transition-state theory on optB88-vdW//r²SCAN+rVV10 gives (diisopropylamino)silane adsorbed on methylated amorphous SiO2 (a model of SiOCH), with 2.8 Si-CH3 and 1.4 OH per nm² (1.45 nm² cell) (remark: not checked against measurements; one patch of a glass that a learned potential made; the slab may have a lower form) an activation energy for molecular desorption from the Arrhenius equation at 250 °C of 0.85 eV, a log10 of the rate constant for non-dissociative desorption in s⁻¹ at 150 °C of 8.6, a log10 of the rate constant for non-dissociative desorption in s⁻¹ at 250 °C of 10.5, a log10 of the rate constant for non-dissociative desorption in s⁻¹ at 350 °C of 11.8 and a log10 of the rate constant for non-dissociative desorption in s⁻¹ at 450 °C of 12.8.